DFT results

monoclinic La₂PdPtAl₂N₂ in P2₁/m by PET-OMat-S (machine-learned potential) => bulk modulus 118 GPa
delta-HfN by PBEsol => bulk modulus 294 GPa [measured: bulk modulus 306 GPa (rock salt, from single-crystal elastic constants)]
AuRhSe2 in P63/mmc by r2SCAN => bulk modulus 95 GPa
TiNb2Ru4Al in R-3m by PET-OMat-S (machine-learned potential) => bulk modulus 213 GPa
tetragonal intermetallic VAu₆Li in P4/mmm by MACE-MPA-0 (machine-learned potential) => bulk modulus 106 GPa
orthorhombic intermetallic Ba₄Cu in Fdd2 by MACE-MPA-0 (machine-learned potential) => bulk modulus 9 GPa
orthorhombic yttrium indium lead oxide YInPb₂O₇ in Imma by PBEsol => bulk modulus 149 GPa
trigonal niobium chromium aluminum carbide Nb₃CrAl₂C₂ in P3m1 by PBEsol => bulk modulus 187 GPa
tetragonal lanthanum ruthenium manganese silicide LaRuMnSi₂ in I4̄m2 by r2SCAN => bulk modulus 120 GPa
orthorhombic barium scandium aluminum oxide Ba₃ScAlO₆ in Cmmm by SevenNet-l3i5 (machine-learned potential) => bulk modulus 96 GPa
trigonal ordered WS₁.₇₅Te₀.₂₅ in P3m1 by r2SCAN+D3(BJ) => bulk modulus 60 GPa
tetragonal intermetallic V₂PdAg in P4/mmm by PET-OMat-S (machine-learned potential) => bulk modulus 156 GPa
triclinic C₈H₆N₂O₂Se₄ in P1̄ by rVV10 => bulk modulus 15 GPa
WC in P63/mmc by PET-MAD-S 1.6 (machine-learned potential) => bulk modulus 363 GPa [measured: WC (WC-type (Bh), P-6m2): bulk modulus 384 GPa (given as compressive modulus)]
tetragonal Tl₂MgCl₂I₂ in I4/mmm, at 1.5 GPa by MACE-MPA-0 (machine-learned potential) => bulk modulus 29 GPa
cubic intermetallic TaFe₃ in Fm3̄m by PET-OMat-S (machine-learned potential) => bulk modulus 176 GPa
tetragonal cesium magnesium tin selenide Cs₂MgSnSe₄ in I4̄2m by PBEsol => bulk modulus 21 GPa
orthorhombic intermetallic Ti₄CdAg in Pmmn by HSE06 => bulk modulus 101 GPa
K2HgF6 in Fm-3m by PET-MAD-S 1.6 (machine-learned potential) => bulk modulus 24 GPa
NbWMoSe6 in P3m1 by GFN1-xTB (tight binding) (remark: doubtful: it relaxed to a cell whose proportions differ from the given one's by over 8%) => bulk modulus 55 GPa
tetragonal intermetallic CoPtNi₃Al₃ in P4mm by HSE06 => bulk modulus 196 GPa
AgSeO3 in P21/m, on the lattice of AgTeO3 by PBEsol => bulk modulus 33 GPa
ZnSiO3 in R3c by SevenNet-0 (machine-learned potential) => bulk modulus 215 GPa [measured: ZnSiO3 (high-pressure P21/c clinopyroxene): bulk modulus 68 GPa (K0 of high-pressure phase)]
monoclinic rubidium selenide Rb₂Se₅ in C2/m by PBEsol => bulk modulus 18 GPa